## oxygen vacancy near the interface between amorphous Al₂O₃ and ZnO(11-20), distance from interface 2 into ZnO = 2.4 Å, 4 bonds to Zn
HISS results
remark: one site in one model; not converged with the cell's size; the same calculation in HSE06 missed its lab check
Fermi level position above the ZnO VBM where the stable charge state changes between +2 and 0: 2.61 eV